PBEsol0 predicts that ordered Sn0.5Ge0.5S0.25Se0.75 in Pm, no. 6 (under uniaxial strain of +2.4% in the [100] direction, other dimensions fixed) has a calculated direct gap E_g,dir of 2.014 eV. LDA gives BiIn3O6 in R3 a volume per atom of 13.4 Å^3/atom.